Computed values

compound, space group, system, functional, remark, result, experimental value
GeSiO4(100) surface, Cmmm, 12.3 Å film, HSE06@PBE, -, calculated band gap 4.46 eV, -
TaZr2HfS8, -, "scandium-for-zirconium substitution (site 1 of 2) in a sheet, 1 in 4", GGA-PBEsol, -, density of states within about 0.4 eV of the Fermi level 0.192 states/eV per atom, -
CsRbAg4I6, Amm2, -, PET-OMAD-S (machine-learned potential), -, volume 38.1 Å³/atom, -
Pd3P2S8, P-3m1, -, PBE0@PBE, -, calculated smallest direct gap 3.467 eV, -
ZnHgCdS3(11-20) surface, P3m1, 8.0 Å film, GGA-PBE, doubtful: it includes the strain energy of another functional's geometry, surface energy 0.22 J/m2, -
ZrHfSi2O8, I-4m2, "indium-for-silicon substitution (site 2 of 2), 1 in 6", PW91, "doubtful: the moment doesn't fit the electron count, so bands are partly filled on this k-mesh", net spin moment of the cell 0.528 μB; largest spin moment on one atom 0.070 μB, -
Hf2TiCN2, Imm2, "(010) surface, 4.5 Å film", PBE+rVV10L, -, density of states within about 0.2 eV of the Fermi level 0.501 states/eV per atom, -
BiSbTe3, -, "silicon-for-bismuth substitution in a sheet, 12.5% Si", GGA-PBE, doubtful, net spin moment of the cell 0.500 μB; largest spin moment on one atom 0.063 μB, -
BiLi2AsO6, R3, -, GGA-PBE, -, density 5.669 g/cm³; mean distance to the nearest neighbour 1.944 Å; lattice constant a 5.248 Å; lattice constant c 14.51 Å; mean distance from As to its 6 nearest neighbours 1.886 Å; mean distance from Bi to its 6 nearest neighbours 2.140 Å, -
AlInN2, R3m, "C substituting for N (next to 3 Al and 1 In), 12.5% C", GGA-PBEsol, -, lattice constant a 3.324 Å; lattice constant c 16.37 Å; mean distance from the doped site to its 4 nearest neighbours 2.057 Å; change in volume per atom 1.544 %, -
AgO, P42/mmc, "N substituting for O, 12.5% N", GGA-PBE, -, density of states within about 0.4 eV of the Fermi level 0.440 states/eV per atom, -
GaTe, -, two-dimensional structure, HSE06@PBE, -, calculated band gap 2.01 eV, -
ZrSe3, P2_1/m, "two-dimensional structure, 1 layer", r²SCAN+rVV10, -, electron affinity 5.04 eV, -
LiPd2Sn, Fm-3m, -, LDA, doubtful: it includes the strain energy of another functional's geometry, energy of formation -0.66 eV/atom, -
NbTaO5(010) surface, P2_1/m, 9.6 Å film, LDA, -, ionization energy 6.31 eV, -
PdScSb, -, "(110)-oriented film, about 9 Å thick (on the ordered crystal's own axes), with Cd for the outermost Sb", GGA-PBEsol, -, mean distance to the nearest neighbour 2.660 Å; height between the outermost atoms 6.847 Å; distance from a replaced site to the nearest atom of the rest of the film 2.742 Å, -
HfSnO4, I41md, "N substituting for O (next to 2 Hf and 1 Sn), 6.25% N", AM05, -, net spin moment of the cell 1 μB; largest spin moment on one atom 0.806 μB, -
epsilon-MoO3, -, "nitrogen-for-oxygen substitution (2-fold site), 8.33% N", HSE06@PBE, doubtful, calculated widest gap near the Fermi level 1.710 eV, undoped MoO3 (Pnma): band gap = 2.9 eV (direct)
Cd2SSe, P3m1, "(11-20) surface, 8.4 Å film", LDA, -, calculated smallest direct gap 1.673 eV, -
Co4Fe, C2/m, -, EAM (force field), -, volume 11.2 Å³/atom, -
TeSe, P3221, "neutral Cu interstitial, 24-atom cell, Se-rich", GGA-PBEsol, doubtful: it includes the strain energy of another functional's geometry, defect formation energy 0.93 eV, -
cristobalite SiO2(001) surface, P4_12_12, 5.3 Å film, PBE0@PBE, -, electron affinity 3.60 eV, SiO2 (amorphous): electron affinity = 0.9 eV (298 K)
CuAgNa2I4, P-42m, -, r²SCAN, -, volume 37.1 Å³/atom, -
trigonal Se, P3_121, "neutral hydrogen in an interstitial position, under +3% of biaxial strain in the (0001) plane, 27-atom cell, from the pure elements", LDA, doubtful: it includes the strain energy of another functional's geometry, defect formation energy 0.45 eV, -